bare TiN(100) surface, reaction Y(MeCp)3 → Y(MeCp)2* + MeCp* (Y(MeCp)3 = tris(methylcyclopentadienyl)yttrium) at a full inhibitor layer of butanethiol (bound by BuSH → C4H9S* + ½ H2; 5.6 per nm²), simulation cell cross-section 1.78 nm² / rev-vdW-DF2//r2SCAN+rVV10 (remark: not checked against measurements; a structure isn't fully relaxed; a surface atom is drawn up, over an unknown barrier; from a constrained structure, not a true saddle; its electronic state is in doubt; the reference layer relaxed to a lower form) / transition-state energy relative to the separated reactants 7.92 eV / activation barrier from the adsorbed state 8.41 eV / inhibitor-induced shift in transition-state energy (inhibited minus uninhibited surface, each at its best site) 8.29 eV
Ru(0001), with a quarter layer of O in hcp hollows (2×2), reaction MoCl5 → MoCl4* + Cl* at a full inhibitor layer of aniline (bound by aniline → C6H6N* + ½ H2; 4.0 per nm²), 1.76 nm² cell / rev-vdW-DF2//r2SCAN+rVV10 (remark: not checked against measurements; the top may be a constrained point on the way into the layer) / transition-state energy relative to the separated reactants -0.55 eV / inhibitor-induced shift in transition-state energy (inhibited minus uninhibited surface, each at its best site) 2.94 eV